Computed values

Compound	Space group	System	Method	Remark	Total magnetic moment per atom [Bohr magnetons per atom]
cubic MnTiF₆	Fm3̄m, cubic	+1% strain applied along the [111] axis	DD-RSH-CAM	-	0.62
cubic Sr₂RuAlO₆	Fm3̄m, cubic	(001)-plane biaxial strain: +0.5%	hybrid DFT (HSE06)	not the ground state	0.30